Simulation summary

Within rev-vdW-DF2, atomic H adsorbed on Si-terminated tetragonal WSi2(112) precovered with 9.6 H per nm² (1.24 nm² cell) (remark: the layer rearranges into a higher form than its reference, and a lower one may exist) is found to have a Bader charge on the adsorbate (net) of -0.30 e, a work function change upon adsorption, ΔΦ of -0.13 eV and a wavenumber of the stiffest harmonic adsorbate mode of 1831 cm^-1.
Within PBEsol on HSE06 geometries, H at an interstitial site neighboring Ga-site Be in beta-Ga2O3 (charge +1, spin 1/2, on the Ga site with 4 O at a mean 1.84 Å, about C1 symmetry, nucleus: Ga with 4 O at 1.83 to 1.87 Å, 3.23 Å from the atom with the most spin) (remark: the isotropic part lacks core polarization) is found to have a ⁶⁹Ga isotropic hyperfine coupling of -28.9 MHz and a ⁶⁹Ga anisotropic hyperfine parameter b (A∥ = a + 2b) of 0.85 MHz.
Li at an interstitial site neighboring Ga-site Fe in wurtzite GaN (charge 0, spin 2, about Cs symmetry) was studied in r2SCAN on HSE06 geometries, where its total net spin on iron atoms equals 3.52 electrons, its total net spin on gallium atoms equals 0.08 electrons, its total net spin on lithium atoms equals 0.00 electrons and its total net spin on nitrogen atoms equals 0.40 electrons.
The band of the torsion of OH bonded to Ga (mixed with the skeletal bend at Si bonded to four O; Ga-O stretch of O bonded to Ga and Si; 2 modes per cell) at the reacting site after the step O-H* + Si(OEt)4 → O-Si(OEt)3* + EtOH on a-InGaZnO4 with 6.9 surface OH sites per nm² (1.2 nm² cell) was studied in GGA-PBEsol (remark: not checked against measurements; one small patch, and a learned potential made the glass; the product may have lower forms; rough, from few k-points), where its IR intensity per cell summed over both in-plane directions equals 99 km/mol.